Calculated properties

According to DFT (r2SCAN), Co7Sm5BH9 [P4/nmm, #129] has a ρ of 7.23 g/cc, a formation energy ΔE_cp relative to the most competing phases of 36 meV atom⁻¹ and a Fermi-level density of states of 0.49 per eV per atom. At the DFT (r2SCAN) level, ScRh3O6 (scandium rhodium oxide) [R3, #146] shows a ρ of 6.87 g/cc, a formation energy ΔE_cp relative to the most competing phases of 29 meV atom⁻¹ and a cohesion energy of 5.35 eV atom⁻¹. According to DFT (r2SCAN), TaMoO4 [P2/c] has a ρ of 8.08 g/cc, a formation energy ΔE_cp relative to the most competing phases of 38 meV atom⁻¹ and a cohesion energy of 6.71 eV atom⁻¹. According to DFT (r2SCAN), CuV2Se4 (copper vanadium selenide) [Fd-3m, #227] has a ρ of 5.69 g/cc, a formation energy ΔE_cp relative to the most competing phases of 52 meV atom⁻¹, a cohesion energy of 4.11 eV atom⁻¹ and a Fermi-level density of states of 0.47 per eV per atom. At the DFT (r2SCAN) level, PbPd2TiO5 (lead palladium titanium oxide) [Cmmm, #65] shows a ρ of 7.73 g/cc and a cohesion energy of 4.92 eV atom⁻¹. At the r²SCAN+rVV10 level, SiB2CS2 [R-3m, #166] shows a ρ of 2.73 g/cc, a formation energy ΔE_cp relative to the most competing phases of 55 meV atom⁻¹ and a cohesion energy of 5.61 eV atom⁻¹. At the DFT (r2SCAN) level, NaFeSiBO6 [P21] shows a ρ of 3.71 g/cc, a formation energy ΔE_cp relative to the most competing phases of 98 meV atom⁻¹ and a cohesion energy of 5.60 eV atom⁻¹. According to DFT (r2SCAN), Na3HfRuO6 (sodium hafnium ruthenium oxide) [R-3c, #167] has a ρ of 5.30 g/cc, a formation energy ΔE_cp relative to the most competing phases of 130 meV atom⁻¹ and a cohesion energy of 5.06 eV atom⁻¹. According to r²SCAN+U+rVV10, Tl3FeI5 [P21/m] has a ρ of 6.51 g/cc. According to r²SCAN+U, BaNiInO4 (barium nickel indium oxide) [P31c, #159] has a ρ of 6.76 g/cc, a formation energy ΔE_cp relative to the most competing phases of 57 meV atom⁻¹ and a Fermi-level density of states of 0.13 per eV per atom. At the DFT (r2SCAN) level, Li4OCl2 [I4/mmm, #139] shows a ρ of 2.06 g/cc, a formation energy ΔE_cp relative to the most competing phases of 14 meV atom⁻¹ and a cohesion energy of 3.70 eV atom⁻¹. According to r²SCAN+U, ferrous molybdate [Cc, #9] has a ρ of 5.15 g/cc. When FeMoO4 (β (MnMoO4 type, monoclinic), C2/m) is measured, the density is 4.368 g/cm³ (X-ray density). According to DFT (r2SCAN), Sr2Nb2O5 [P21] has a ρ of 5.29 g/cc, a formation energy ΔE_cp relative to the most competing phases of 93 meV atom⁻¹ and a cohesion energy of 6.23 eV atom⁻¹. According to DFT (r2SCAN), TiMnSi2 (titanium manganese silicide) [Cmmm, #65] (no spin) has a ρ of 5.13 g/cc, a cohesion energy of 4.83 eV atom⁻¹ and a Fermi-level density of states of 0.802 per eV per atom. According to r²SCAN+U+rVV10, CuCrF8 (copper chromium fluoride) [Cmcm, #63] has a ρ of 3.51 g/cc. According to DFT (r2SCAN), Ta2Nb2C3 [C2/m] has a ρ of 11.11 g/cc, a formation energy ΔE_cp relative to the most competing phases of 9 meV atom⁻¹, a cohesion energy of 8.04 eV atom⁻¹ and a Fermi-level density of states of 0.36 per eV per atom. At the DFT (r2SCAN) level, the Mg-Mn-Ga compound Mg4Mn3Ga3 [Cmmm, #65] shows a ρ of 4.44 g/cc, a formation energy ΔE_cp relative to the most competing phases of 21 meV atom⁻¹, a cohesion energy of 2.65 eV atom⁻¹ and a Fermi-level density of states of 0.47 per eV per atom. At the r²SCAN+U+rVV10 level, WSeF2 [Pnnm, #58] shows a ρ of 7.50 g/cc and a formation energy ΔE_cp relative to the most competing phases of 48 meV atom⁻¹. At the r²SCAN+rVV10 level, Bi2GeSe5 [C2/c] shows a ρ of 6.36 g/cc, a formation energy ΔE_cp relative to the most competing phases of 79 meV atom⁻¹ and a cohesion energy of 3.14 eV atom⁻¹. According to r²SCAN+U, MnCdCu3SbO6 [C2, #5] has a ρ of 5.94 g/cc and a formation energy ΔE_cp relative to the most competing phases of 26 meV atom⁻¹. At the r²SCAN+rVV10 level, HfV6Te8 (hafnium vanadium telluride) [P-3m1, #164] shows a ρ of 6.89 g/cc, a formation energy ΔE_cp relative to the most competing phases of 20 meV atom⁻¹ and a cohesion energy of 4.44 eV atom⁻¹. At the DFT (r2SCAN) level, MgAlVO4 [Cmcm] shows a ρ of 3.75 g/cc, a formation energy ΔE_cp relative to the most competing phases of 148 meV atom⁻¹ and a cohesion energy of 5.91 eV atom⁻¹. At the r²SCAN+rVV10 level, MnAg2Se3S [P2_1, #4] shows a ρ of 5.89 g/cc, a formation energy ΔE_cp relative to the most competing phases of 163 meV atom⁻¹ and a cohesion energy of 3.22 eV atom⁻¹. At the DFT (r2SCAN) level, K2Mg2TeO6 [C2/m] shows a ρ of 3.83 g/cc, a formation energy ΔE_cp relative to the most competing phases of -31 meV atom⁻¹ and a cohesion energy of 4.33 eV atom⁻¹. At the r²SCAN+rVV10 level, platinum monocarbide [P2_1/m, #11] shows a ρ of 14.17 g/cc, a formation energy ΔE_cp relative to the most competing phases of 89 meV atom⁻¹, a cohesion energy of 6.83 eV atom⁻¹ and a Fermi-level density of states of 0.84 per eV per atom. At the DFT (r2SCAN) level, Ge2MoN4 [P6_3/mmc, #194] shows a ρ of 6.14 g/cc, a formation energy ΔE_cp relative to the most competing phases of -40 meV atom⁻¹ and a cohesion energy of 4.99 eV atom⁻¹. According to DFT (r2SCAN), SrPtSe2 (strontium platinum selenide) [P2_1/m, #11] has a ρ of 6.83 g/cc, a formation energy ΔE_cp relative to the most competing phases of 147 meV atom⁻¹ and a cohesion energy of 4.37 eV atom⁻¹. According to DFT (r2SCAN), IrSr2SiSe6 [P-1, #2] has a ρ of 5.56 g/cc, a formation energy ΔE_cp relative to the most competing phases of 69 meV atom⁻¹ and a cohesion energy of 4.24 eV atom⁻¹. According to r²SCAN+rVV10, VTaSbTe6 [P-3, #147] has a ρ of 7.03 g/cc, a formation energy ΔE_cp relative to the most competing phases of 73 meV atom⁻¹, a cohesion energy of 3.75 eV atom⁻¹ and a Fermi-level density of states of 0.44 per eV per atom. At the DFT (r2SCAN) level, La6O10 [P-1, #2] shows a ρ of 6.29 g/cc, a formation energy ΔE_cp relative to the most competing phases of 28 meV atom⁻¹ and a cohesion energy of 6.70 eV atom⁻¹. According to DFT (r2SCAN), LaNdMn4GeSi3 [Amm2] has a ρ of 5.95 g/cc, a formation energy ΔE_cp relative to the most competing phases of 6 meV atom⁻¹ and a Fermi-level density of states of 0.58 per eV per atom. At the r²SCAN+rVV10 level, the Sc-Pd-Bi compound ScPd2Bi [I4/mmm, #139] shows a ρ of 10.50 g/cc, a cohesion energy of 4.62 eV atom⁻¹ and a Fermi-level density of states of 0.172 per eV per atom.